First-principles data

[r²SCAN] AlSnCu (Ima2): mean distance from Sn to its 15 nearest neighbours = 3.099 Å